Simulation summary

Within HSE, Ba3HfMn2O9 (P-3m1, trigonal) (under +3% shear between [0001] and [11-20]) is found to have a calculated direct band gap of 2.654 eV and a maximum local spin moment of 2.936 μ_B.
zircon-type ScPO4 (I41/amd) (+1.6% uniaxial strain along [100]) was studied in LDA, where its calculated direct band gap equals 4.628 eV.
Within rVV10, C14H18Ag2Cl4N2 (C2/m, monoclinic) (+3% (001) biaxial strain, out-of-plane dimension fixed) is found to have a calculated direct band gap of 0.622 eV.
Within HSE, Ag2HfWO6 (R3) is found to have a calculated direct band gap of 3.696 eV.
Within HSE06+D3(BJ), Y2GeCl2 (R-3m) is found to have a calculated direct band gap of 1.070 eV.
Within N12-SX, In2SSeTe (Pm, monoclinic) is found to have a calculated direct band gap of 1.055 eV.
Within B3LYP, cesium lead bromide (P4/mbm, tetragonal) is found to have a calculated direct band gap of 3.155 eV.
Within HSE, PbSiTeO6 (P-6c2) is found to have a calculated direct band gap of 4.082 eV.
Cd2Mg6Se9Te3Zn4 (Pm, monoclinic) (same cell size and shape as Mg6Cd2Zn4Te3S9) was studied in HSE, where its calculated direct band gap equals 1.247 eV and its median optical transition energy equals 6.234 eV.
Within HSE, Ag2S3Si (P21/c, monoclinic) (under uniaxial strain of +2% in the [010] direction) is found to have a calculated direct band gap of 2.711 eV.
Within SCAN+rVV10, LiBa2Fe2N3 (C2/c) is found to have a calculated direct band gap of 1.016 eV.
Within revM06, Cd3Zn3TeS3Se2 (Cm) is found to have a calculated direct band gap of 3.112 eV.